{"compound": "CuAl2-type FeGe2", "system": "-2.4% uniaxial strain along [001], other dimensions held", "method": "PET-OMat-S (machine-learned potential)", "remark": "without LO-TO splitting", "highest zone-center phonon frequency [cm⁻¹]": 314}